First-principles data

Task: estimate the binary-encounter-Bethe (BEB) theory on G0W0 levels//ωB97X-D3(BJ) result for gaseous CdH2 (name: cadmium dihydride) (remark: this method missed its lab check).
Answer: peak total electron-impact ionisation cross-section 5.55 Å²

Q: What does r²SCAN ΔSCF on r²SCAN+rVV10 geometries give for a surface Ti atom (bonded to 5 N and H; 0.1 Å below the adsorbate-free surface's top heavy atom) beside the adsorbed product of the step SiH2(NEt2)2 → SiH2(NEt2)* + NEt2* on pristine TiN (100) facet (θ = 0.86 nm⁻²) (remark: its lab check passed, but had no case like this; the program warned about the relaxation's electronic state; the product may have lower forms)?
A: The EB(Ti 2p3/2) − EB(substrate Ti 2p3/2) is -0.12 eV, the initial-state term of ΔEB(Ti 2p3/2) relative to the substrate line is -0.08 eV and the final-state relaxation term in BE(Ti 2p3/2) − BE(substrate Ti 2p3/2) is -0.04 eV.

Task: estimate the ωB97M-V//ωB97X-D3(BJ) result for the protonolysis reaction MoBr4 + (CH3)3CNH2 → Mo((CH3)3CNH)Br3 + HBr in the gas phase.
Answer: Eckart tunneling coefficient of the highest-lying transition state at 100 °C 1.1, Eckart tunneling coefficient of the highest-lying transition state at 200 °C 1.1, Eckart tunneling coefficient of the highest-lying transition state at 300 °C 1.1 and Eckart tunneling coefficient of the highest-lying transition state at 400 °C 1

Q: What does HSE06 on r²SCAN geometries give for an O atom (bonded to 4 In; 2.46 Å from the defect) at interstitial H (charge +1; as a hydroxyl; nearest metals In at 2.6 Å, Zn at 2.6 Å, In at 2.7 Å, In at 2.7 Å and In at 3.0 Å) in amorphous In-Zn oxide (In:Zn = 2:1) (remark: such values missed their lab check; a learned potential made the glass; includes a lasting rearrangement of the glass)?
A: The C_Q(¹⁷O) is -2.02 MHz.

Task: estimate the rev-vdW-DF2//r²SCAN+rVV10 result for the etch step *In + *OH + HF(g) + H2O(g) → *In-F + H2O(g) + H2O(g) (HF turning OH into H2O, with H2O as the proton's relay) on hydroxylated C-type (bixbyite) In2O3(111) with 3.4 bridging OH per square nanometre (1.78 nm² slab model) (remark: not checked against measurements; a higher saddle may lie on the way; includes a rearrangement after desorption; no saddle was found; the barrier from the intact adsorbed state is unknown).
Answer: maximum energy increase from any state to any later state along the reaction path, counting desorption 1.65 eV

Q: What does r²SCAN+rVV10 give for the band of the antisymmetric deformation of CH3 bonded to N (mixed with the umbrella of CH3 bonded to N; the higher in wavenumber of 2 such; 15 modes per cell) at the reacting site after the step Ti(NMe2)4 → Ti(NMe2)3* + NMe2* on Ru(0001), with a quarter layer of O in hcp hollows (2×2) (A_cell = 1.0 nm²) (remark: such values missed their lab check in r2SCAN+rVV10; the product may have lower forms)?
A: The harmonic wave number of the lowest-energy mode in the band is 1416 cm⁻¹ and the maximum harmonic wavenumber among the band's modes is 1508 cm⁻¹.

Q: What does HISS give for the P-for-Si substitution in the near-interface region of SiO2 on polar-oriented 4H-SiC (2.3 Å into the amorphous SiO2 from interface 2, the C face, (000-1), of 4H-SiC against SiO2, at a site bonded to 1 C + 3 O) (remark: one site in one model; its depth differs with its charge; the same calculation in HSE06 missed its lab check)?
A: The position of the +1/-1 charge transition level relative to the valence-band maximum of 4H-SiC is 3.59 eV.

Task: estimate the r²SCAN+rVV10 result for the etch step SOCl2(g) → Cl (on 2 Zr) + SOCl (on 1 O and 2 Zr), with the surface's Zr-O parted (SOCl2 breaking its S-Cl bond) on adsorbate-free m-ZrO2(001) (A = 1.07 nm² per surface cell) (remark: not checked against measurements; the surface is metastable, as it has a lower form).
Answer: adsorption energy before reaction (negative if bound) -1.38 eV and energy of the product relative to the separated reactants -3.37 eV

Q: What does r²SCAN give for one O atom captured by the C monovacancy in molybdenum hemicarbide (space group No. 60) (O at a site neighboring 6 Mo)?
A: The d_min(O-Mo) is 2.14 angstrom and the distance from O to the nearest ideal C lattice site (vacant) is 0.02 angstrom.

Q: What does r²SCAN-D4//ωB97X-D3(BJ) give for the product-side complex on the gas-phase ligand-exchange pathway from MoCl4 + GeH4 to MoHCl3 + GeH3Cl (triplet electronic state) (remark: not checked against measurements)?
A: The enthalpy relative to the separated reactants at 298 K is 32.4 kJ/mol.

Task: estimate the RPBE result for a Si dangling bond (backed by two Si and one O) near the interface of HfSiO4 on Si(001) (0.7 Å into the Si from interface 1, the upper (001) face of Si against HfSiO4, total charge 0, reaction: Si-H + HCl → Si-Cl + H2) (remark: one path at one site in one model; not checked against measurements).
Answer: energy of the initial state with respect to a lone neutral passivated site and a free HCl molecule 1.82 eV, relative energy of the transition structure (zero: neutral passivated defect alone + gaseous HCl) 2.40 eV and E(separated products) − E(separated reactants) 0.01 eV

Q: What does r²SCAN+rVV10 with HSE06 band edges give for a Br_Se center in rock salt lead monoselenide (growth conditions chosen to minimise the dopant's formation energy, chemical potentials of -1.58 eV (Br) and -1.33 eV (Se) referenced to the elements) (remark: not checked against measurements)?
A: The formation energy in the +1 charge state with the Fermi level at the valence band maximum is -0.46 eV and the energy of defect formation with the Fermi level at the gap centre is -0.10 eV.

Task: estimate the LAK ΔSCF on r²SCAN geometries result for an O atom (neighbours Ga at 1.84 Å (which has 4 O), Ga at 1.93 Å (5 O), Zn at 1.97 Å (4 O)) in amorphous Ga-Zn-O with Ga:Zn = 5:1 (melt-quench model no. 4, without defects) (remark: not checked against measurements; a learned potential made the glass).
Answer: XPS chemical shift ΔEb of the O 1s level relative to its mean in the defect-free film -0.31 eV

Task: estimate the RPBE on r²SCAN+rVV10 geometries result for the short-circuited NbN(111)/Pca2_1-Hf0.5Zr0.5O2(001)/NbN(111) heterostructure with each electrode terminated by its Nb plane (8 cation planes thick, ordered alloy, rock-salt NbN strained to fit the film, abrupt single-domain model, polarization counted from cubic fluorite, polarized from bottom to top, with one O moved from the film's outermost layer into the electrode at the bottom interface, one per 79 Å², neutral cell) (remark: the same calculation in r2SCAN+rVV10 missed its lab check; an electrode reconstructed; the defect may be spread over several sites).
Answer: energy to transfer that O atom into the electrode 0.58 eV

Q: What does optB88-vdW//rev-vdW-DF2 give for the reaction Mo(CH2CHCH2)Cp(CO)2(g) + 1/5 NH3(g) → Mo(s) + 13/5 CH2CCH2(g) + 1/5 HCN(g) + 2 CO(g) (remark: this method missed its lab check, putting depositions too far uphill)?
A: The reaction energy from total electronic energies is 5.74 eV, the ΔG at 200 °C with each gas at 1 bar is 2.49 eV, the ΔG at 300 °C with each gas at 1 bar is 1.89 eV and the ΔG at 400 °C with each gas at 1 bar is 1.29 eV.

Q: What does optB86b-vdW give for a bilayer of ZrSSe (Se-Zr-S from the bottom) on ZrSSe (S-Zr-Se from the bottom) in AbC AcB stacking (bottom-up stacking notation, uppercase anions) (remark: not checked against measurements)?
A: The electrostatic potential difference (vacuum above minus vacuum below) is 92.8 mV, the interlayer shear mode (SM) frequency for rigid layers is 15.8 cm⁻¹, the rigid-layer breathing mode frequency is 35.2 cm⁻¹ and the electrostatic potential offset Δφ of the upper layer relative to the lower (averaged over atomic positions) is 78.9 mV.